Si6Ge5C (No. 157) by DFT-PBEsol → formation energy per atom 0.1 eV atom⁻¹